Simulation summary

Crystal  Space group  System  Method  Remark  Result
polar orthorhombic (Pca21) HfO₂ with In on 6.25% of the cation sites and compensating vacancies on 1.56% of the O sites  -  (111) thin film under 0% biaxial strain, one quasirandom Hf₃₀In₂O₆₃ supercell  HSE06 on r2SCAN+rVV10 geometries  not checked against measurements  calculated band gap (counting any defect levels) 5.07 eV
Al3Sc  Pm-3m  Ge on Sc's site at the antiphase boundary on (111), with a shift of 1/2[1-10]  r2SCAN (VASP)  not checked against measurements; the reference site may not be converged  E_seg at the site nearest the fault plane, negative for binding -1.060 eV; change in the fault energy per 1% of sites (of the Sc sites, estimated for a dilute random solution) -16.4 mJ/m²
Al–amidinate cleavage on Al/Co-terminated CoAl(110) (Al(CH₃CH(CH₂)CH₃)2(Me-amd)* → Al(CH₃CH(CH₂)CH₃)2* + Me-amd*)  -  Me-amd: N,N'-dimethylacetamidinate  rev-vdW-DF2  this method puts whole depositions too far uphill; the program warned about an electronic state  reaction energy with each species adsorbed separately -0.34 eV
amorphous HfO2 with 6.7 F per nm²  -  surface Hf atom (bonded to F and 5 O, and to O of the adsorbate; 3.3 Å below the adsorbate-free surface's top heavy atom) beside reacted acetic acid (split into C2H3O2 (on Hf) and H (on O)), coverage 0.84 per nm²  r2SCAN ΔSCF on r2SCAN+rVV10 geometries  its lab check passed, but had no case like this; one small patch, and a learned potential made the glass; the surface is metastable, as it has a lower form; other products may be lower; less sure for a transition metal in a compound  binding energy offset of the hafnium 4f7/2 photoemission peak from the substrate's own peak 0.29 eV; Hf 4f7/2 initial-state shift vs. the substrate line 0.14 eV; final-state contribution to the Hf 4f7/2 core-level shift relative to the substrate peak 0.15 eV